Simulation summary

Crystal  Symmetry  Theory  Remark  Result
GdTa3O9  P321  DFT-PBE  -  largest atom-resolved magnetic moment 6.81 μ_B; saturation magnetic polarisation J<sub>s</sub> 0.45 T; ferromagnetic stabilization energy relative to the lowest competing magnetic order 0.0 meV per magnetic atom
Cs3HoO3  C2/m  DFT-HSE06  4f levels left out  calculated direct band gap 3.67 eV